| formula | symmetry | method | nFET on-current I$_{on}$ [μA/μm] |
|---|---|---|---|
| NaHg$_2$O$_2$I | P6$_2$22 | DEVSIM, from AMSET on HSE06's bands | 384 |